{"formula": "scheelite strontium tungstate", "case": "+1.5% strain along the [110] axis, no transverse cell relaxation", "xc": "r2SCAN meta-GGA", "lowest optical phonon frequency at Γ (imaginary shown as negative) [cm^-1]": 76.50, "mean high-frequency relative permittivity": 3.312, "directionally averaged long-wavelength refractive index": 1.820, "experimental value": "unstrained SrWO4 (I41/a): refractive index = 1.8719 (at 589 nm, along c)"}
{"formula": "cubic lithium rubidium potassium antimonide (LiRbKSb)", "sg": "F-43m", "xc": "PET-OMat-S+D3(BJ) (machine-learned potential)", "lowest optical phonon frequency at Γ (imaginary shown as negative) [cm^-1]": -76.70}
{"formula": "rhombohedral magnesium zinc scandium oxide (MgZn2Sc2O6)", "sg": "R3m", "xc": "SevenNet-l3i5 (machine-learned potential)", "lowest optical phonon frequency at Γ (imaginary shown as negative) [cm^-1]": 69.76}
{"formula": "tetragonal beryllium selenide", "sg": "P4/nmm", "case": "uniaxial strain ε = -0.5% along [100]", "xc": "PET-OMAD-S+D3(BJ) (machine-learned potential)", "lowest optical phonon frequency at Γ (imaginary shown as negative) [cm^-1]": 136.2}
{"formula": "monoclinic La-Rh-Ag compound La2Rh2Ag", "sg": "P2/m", "case": "(001) in-plane biaxial strain of -2.4%", "xc": "r2SCAN meta-GGA", "lowest optical phonon frequency at Γ (imaginary shown as negative) [cm^-1]": 47.78}
{"formula": "tetragonal MgFe2SiP", "sg": "I4mm", "xc": "DFT (PBEsol)", "lowest optical phonon frequency at Γ (imaginary shown as negative) [cm^-1]": 189.6}
{"formula": "monoclinic Cs2Pb2BrCl5", "sg": "Cm", "xc": "r2SCAN meta-GGA", "lowest optical phonon frequency at Γ (imaginary shown as negative) [cm^-1]": 25.42, "mean high-frequency relative permittivity": 3.361, "directionally averaged long-wavelength refractive index": 1.833}
{"formula": "orthorhombic Mg2ZnCdTi2O8", "sg": "Imm2", "xc": "HSE06 hybrid DFT", "lowest optical phonon frequency at Γ (imaginary shown as negative) [cm^-1]": 45.97}